An O atom (bonded to 1 In, 1 Ga and 1 Zn; to 1 In, 1 Ga and 2 Zn without the defect; 2.96 Å from the defect) at interstitial H (charge -1; as H on metal; nearest metals Zn at 1.7 Å, In at 2.0 Å, Ga at 2.4 Å, Zn at 3.0 Å and Ga at 3.1 Å) in amorphous InGaZnO4 quenched at 3 K/ps was studied in r²SCAN (remark: not checked against measurements; a learned potential made the glass; usually not the lowest form at this charge; without the cell's charged background, about 0.2 eV higher per unit of positive charge; with the core hole its sign may differ), where its initial-state contribution to the O 1s binding energy shift from the average over O atoms in the defect-free film equals -0.11 eV and its initial-state O 1s core-level binding energy shift relative to the same atom in the defect-free structure equals -0.39 eV.